Computed values

According to r2SCAN shifted to the HSE06 gap, TaVO5 in P21/c, No. 14 has a static refractive index n(0) of 2.04, a high-frequency relative permittivity of 4.17, a real refractive index (589 nm) of 2.12, a Δn(λ → ∞) of 0.018, an optical birefringence at 589 nm of 0.018 and an Abbe coefficient of 17.
According to r2SCAN+rVV10 shifted to the HSE06 gap, FrPbBi in Imm2 has a static refractive index n(0) of 3.75, a high-frequency relative permittivity of 14.1, a real refractive index (589 nm) of 4.68, a Δn(λ → ∞) of 0.316, an optical birefringence at 589 nm of 1.723 and a direct-transition absorption onset at α = 1 × 10⁴ cm⁻¹ of 1.20 eV.
At the r2SCAN shifted to the HSE06 gap level, Li2AgF6 in P42/mnm, No. 136 shows a static refractive index n(0) of 2.03, a high-frequency relative permittivity of 4.12, a real refractive index (589 nm) of 2.47, a Δn(λ → ∞) of 0.091, an optical birefringence at 589 nm of 0.520 and a direct-transition absorption onset at α = 1 × 10⁴ cm⁻¹ of 2.46 eV.
According to r2SCAN+rVV10 shifted to the HSE06 gap, C17H8Fe2O5 in P-1, No. 2 has a static refractive index n(0) of 2.00, a high-frequency relative permittivity of 4.00, a real refractive index (589 nm) of 2.12, a Δn(λ → ∞) of 0.210, an optical birefringence at 589 nm of 0.318 and an Abbe coefficient of 8.9.